Calculated properties

In2SbSe [P4/mmm] by r2SCAN+rVV10 → G 33 GPa, tensile modulus 83 GPa
LiSbBr4 [P2/m] by r2SCAN+rVV10 → G 9 GPa, tensile modulus 22 GPa
KPtIn₃ [#62] by r2SCAN+rVV10 → G 21 GPa, tensile modulus 56 GPa
rock-salt chromium nitride by r²SCAN → G 194 GPa, tensile modulus 468 GPa; vs observed: Young's modulus = 400 GPa (B1-NaCl)
BaCaTe₂ [#166] by r2SCAN+rVV10 → G 22 GPa, tensile modulus 54 GPa
Y₂RhSi [#38] by r²SCAN → G 29 GPa, tensile modulus 79 GPa
paratellurite (tellurium dioxide) by r²SCAN → G 20 GPa, tensile modulus 52 GPa; vs observed: shear modulus = 20.42 GPa (tetragonal, 293 K, Hill average from single-crystal constants, ultrasonic pulse), Young's modulus = 45 GPa
LuTiTaO₆ [#14] by r²SCAN → G 79 GPa, tensile modulus 205 GPa
BaSrLuBiO₆ [#7] by r²SCAN → G 71 GPa, tensile modulus 180 GPa
orthorhombic LaFeO3 [Pnma] by r2SCAN+U → G 85 GPa, tensile modulus 219 GPa; vs observed: Young's modulus = 213 GPa (ceramic)
Zr₂TiN [#71] by r²SCAN → G 78 GPa, tensile modulus 199 GPa
Gd₂Rh₂Pb [#65] by r2SCAN+rVV10 → G 35 GPa, tensile modulus 93 GPa